Calculated properties

amorphous In-Ga-Zn oxide (In:Ga:Zn = 2:2:1), O atom (bonded to 2 Ga and 1 Zn; 2.83 Å from the defect) at interstitial H (charge +1; as a hydroxyl; nearest metals Ga at 2.4 Å, In at 2.5 Å, Zn at 2.8 Å, Ga at 2.9 Å and In at 3.4 Å) / LAK on r²SCAN geometries (remark: such values missed their lab check; a learned potential made the glass) / ¹⁷O NMR quadrupolar coupling parameter C_Q: 3.51 MHz
amorphous In-Ga-Zn oxide (In:Ga:Zn = 2:1:1), O atom (of a hydroxyl; neighbours Zn at 2.06 Å (which has 5 O), Ga at 2.08 Å (5 O), In at 2.12 Å (6 O); H at 0.997 Å; 1.0 Å from the defect) at interstitial H (charge +1; as a hydroxyl; nearest metals Zn at 2.5 Å, Ga at 2.5 Å, In at 2.6 Å, Ga at 2.7 Å and In at 2.8 Å) / r2SCAN meta-GGA (remark: such values missed their lab check; a learned potential made the glass) / ¹⁷O NMR quadrupolar coupling parameter C_Q: -4.35 MHz / quadrupole asymmetry parameter η: 0.22
amorphous In-Ga oxide (In:Ga = 1:2), O atom (bonded to 3 Ga; 2.73 Å from the defect) at an O vacancy holding one H (charge +1; as H on metal; the missing O was bonded to 4 Ga; nearest metals Ga at 1.8 Å, Ga at 2.0 Å, Ga at 2.2 Å, Ga at 2.2 Å and Ga at 3.3 Å) / r2SCAN meta-GGA (remark: such values missed their lab check; a learned potential made the glass) / ¹⁷O NMR quadrupolar coupling parameter C_Q: 6.78 MHz / quadrupole asymmetry parameter η: 0.54
amorphous indium gallium zinc oxide with an atomic ratio of In:Ga:Zn = 4:1:1, O atom (bonded to 3 In and 1 Zn; 2.84 Å from the defect) at an O vacancy (charge +2; the missing O was bonded to 4 In; nearest metals In at 2.3 Å, In at 2.3 Å, In at 2.5 Å, In at 2.6 Å and Ga at 3.7 Å) / LAK on r²SCAN geometries (remark: such values missed their lab check; a learned potential made the glass) / ¹⁷O NMR quadrupolar coupling parameter C_Q: 1.82 MHz
amorphous InGaZnO$_4$ with a low mass density of 5.53 g cm⁻³, O atom (bonded to 2 Ga and 1 Zn; 3.60 Å from the defect) at an O vacancy (charge 0; the missing O was bonded to 1 Ga and 2 Zn; nearest metals Zn at 1.7 Å, Ga at 1.9 Å, Zn at 2.5 Å, Zn at 3.3 Å and Ga at 3.8 Å) / r2SCAN meta-GGA (remark: such values missed their lab check; a learned potential made the glass; it may ionize in a larger cell) / ¹⁷O NMR quadrupolar coupling parameter C_Q: 4.98 MHz / quadrupole asymmetry parameter η: 0.25
amorphous ternary oxide containing indium and zinc in a mole ratio of 1 to 2, O atom (bonded to 1 In and 3 Zn; 2.98 Å from the defect) at an O vacancy (charge 0; the missing O was bonded to 2 In and 2 Zn; nearest metals In at 2.0 Å, Zn at 2.0 Å, Zn at 2.1 Å, In at 2.4 Å and Zn at 3.4 Å) / r2SCAN meta-GGA (remark: such values missed their lab check; a learned potential made the glass; it may ionize in a larger cell; the sign means little, as η is near 1) / ¹⁷O NMR quadrupolar coupling parameter C_Q: -1.84 MHz / quadrupole asymmetry parameter η: 0.93
amorphous In-Zn oxide (In:Zn = 5:1), O atom (bonded to 4 In; 3.97 Å from the defect) (the higher in coupling of 2 such) at an O vacancy (charge +2; the missing O was bonded to 4 In; nearest metals In at 2.1 Å, In at 2.2 Å, In at 2.3 Å, In at 2.3 Å and In at 3.4 Å) / r2SCAN meta-GGA (remark: such values missed their lab check; a learned potential made the glass; includes a lasting rearrangement of the glass) / ¹⁷O NMR quadrupolar coupling parameter C_Q: 2.44 MHz / quadrupole asymmetry parameter η: 0.45
amorphous indium gallium zinc oxide with an atomic ratio of In:Ga:Zn = 4:2:3, O atom (neighbours Ga at 1.91 Å (which has 4 O), Zn at 2.03 Å (4 O), In at 2.11 Å (4 O), In at 2.22 Å (5 O); 2.43 Å from the defect) at an O vacancy (charge +2; the missing O was bonded to 2 In, 1 Ga and 1 Zn; nearest metals In at 2.0 Å, Zn at 2.3 Å, Ga at 2.3 Å, In at 2.7 Å and In at 3.4 Å) / HSE06 on r²SCAN geometries (remark: such values missed their lab check; a learned potential made the glass; the structure isn't a minimum in HSE06; the sign means little, as η is near 1) / ¹⁷O NMR quadrupolar coupling parameter C_Q: -1.60 MHz / quadrupole asymmetry parameter η: 0.92
amorphous ternary oxide containing indium and zinc in a mole ratio of 2 to 1, O atom (bonded to 4 In; 2.44 Å from the defect) at an O vacancy holding two H (charge 0; as two H on metals; the missing O was bonded to 4 In; nearest metals In at 2.1 Å, In at 2.2 Å, In at 2.7 Å, In at 3.0 Å and In at 3.5 Å) / LAK on r²SCAN geometries (remark: such values missed their lab check; a learned potential made the glass; the structure isn't a minimum in HSE06) / ¹⁷O NMR quadrupolar coupling parameter C_Q: -2.19 MHz
amorphous indium gallium zinc oxide with an atomic ratio of In:Ga:Zn = 3:1:2, O atom (bonded to 1 In and 3 Zn at 1.95 to 2.25 Å), pristine structure from quench run 1 / r2SCAN meta-GGA (remark: such values missed their lab check; a learned potential made the glass) / ¹⁷O NMR quadrupolar coupling parameter C_Q: 1.51 MHz / quadrupole asymmetry parameter η: 0.89
In$_2$O$_3$ in the amorphous phase, O atom (bonded to 3 In; 2.75 Å from the defect) at an O vacancy holding two H (charge 0; as two H on metals; the missing O was bonded to 4 In; nearest metals In at 1.8 Å, In at 2.4 Å, In at 2.5 Å, In at 3.1 Å and In at 3.7 Å) / r2SCAN meta-GGA (remark: such values missed their lab check; a learned potential made the glass) / ¹⁷O NMR quadrupolar coupling parameter C_Q: 4.72 MHz / quadrupole asymmetry parameter η: 0.68
amorphous In-Zn oxide (In:Zn = 1:3), O atom (bonded to 1 In and 3 Zn; 3.73 Å from the defect) at an O vacancy holding two H (charge 0; as two H on metals; the missing O was bonded to 3 In and 1 Zn; nearest metals In at 2.1 Å, Zn at 2.1 Å, In at 2.2 Å, In at 2.6 Å and Zn at 2.9 Å) / LAK on r²SCAN geometries (remark: such values missed their lab check; a learned potential made the glass) / ¹⁷O NMR quadrupolar coupling parameter C_Q: -3.13 MHz